Calculated properties

LaAgAu (Immm, No. 71) | r²SCAN | spectral width of the indefinite-permittivity range 0.00 eV | average interband dielectric loss factor ε″ over the 800–2500 nm band 37
SrCeTi2O6 (I-42m, No. 121) | r2SCAN+U | spectral width of the indefinite-permittivity range 0.00 eV | average interband dielectric loss factor ε″ over the 800–2500 nm band 1.0